Computed values

| crystal | space group | system | theory | remark | work function change relative to the clean surface [eV] |
|---|---|---|---|---|---|
| Cu | Fm-3m, No. 225 | indium impurity atom on the (111) facet, unreconstructed, with the A step (close-packed, with a square microfacet), on the vicinal (557) surface with terraces 12.4 Å wide, one In per 7.6 Å of step, with In as an adatom on the terrace, in an hcp hollow | PBEsol | converged only to about 0.04 eV | -0.31 |
| Ru | P6_3/mmc, No. 194 | silicon impurity atom on the (0001) facet, unreconstructed, with the A step (close-packed, with a square microfacet), on the vicinal (01-19) surface with terraces 10.5 Å wide on average, between A and B steps in turn, one Si per 8.1 Å of step, with Si as an adatom on the terrace, in an hcp hollow | PBEsol | converged only to about 0.04 eV | -0.03 |